According to PBE+D3, La2InGaO6 (R-3) (remark: doubtful: it includes the strain energy of another functional's geometry) has a ΔH_mix relative to LaGaO3 (R-3c) and LaInO3 (R-3c) of 9.612 meV per atom.